{"formula": "4H-SiC (P63mc) with Bi on 1.56% of the C sites (7.6×10²⁰ cm⁻³)", "case": "periodic array of neutral dopants, site beside 4 Si (hexagonal), at the undoped r2SCAN lattice, site symmetry 3m, no spin-orbit coupling", "xc": "HSE06 on r²SCAN geometries", "remark": "this method missed its lab check; another form is close in energy, and other methods may prefer it", "optical effective mass of the electrons [m_e]": 0.433, "unscreened plasma energy [eV]": 1.55}
{"formula": "Ta-substituted α-Ga2O3 (R-3c) ([Ta] = 1.3×10²¹ cm⁻³, 3.12% of Ga sites)", "case": "neutral-dopant supercell, cell held at the pristine r2SCAN lattice, point symmetry 1 at the site, spin-orbit coupling omitted", "xc": "TASK on r²SCAN geometries", "remark": "the same calculation in HSE06 missed its lab check; another form is close in energy, and other methods may prefer it; the mass is rough, as the band is strongly mixed; dopant states pin the Fermi level, so the carrier count is an estimate", "optical effective mass of the electrons [m_e]": 0.446, "unscreened plasma energy [eV]": 1.54}
{"formula": "tin-doped cubic BN (space group F-43m), 6.25% B-site substitution, 5.3×10²¹ cm⁻³", "case": "periodically doped with neutral impurities, r2SCAN cell parameters from before doping, excluding SOC", "xc": "HSE06 on r²SCAN geometries", "remark": "this method missed its lab check", "optical effective mass of the electrons [m_e]": 0.531, "unscreened plasma energy [eV]": 3.72}
{"formula": "rutile GeO2 (P42/mnm) with a 2.08% H fraction on the O sublattice (1.5×10²¹ cm⁻³)", "case": "periodically doped with neutral impurities, r2SCAN cell parameters from before doping, excluding SOC", "xc": "HSE06 on r²SCAN geometries", "remark": "this method missed its lab check; the mass is rough, as the band is strongly mixed", "optical effective mass of the electrons [m_e]": 0.730, "unscreened plasma energy [eV]": 1.68}
{"formula": "ZnO (P63mc) with P on 6.25% of the Zn sites (2.6×10²¹ cm⁻³)", "case": "periodic array of neutral dopants, at the undoped r2SCAN lattice, site symmetry m, no spin-orbit coupling", "xc": "HSE06 on r²SCAN geometries", "remark": "this method missed its lab check", "optical effective mass of the electrons [m_e]": 0.601, "unscreened plasma energy [eV]": 2.46}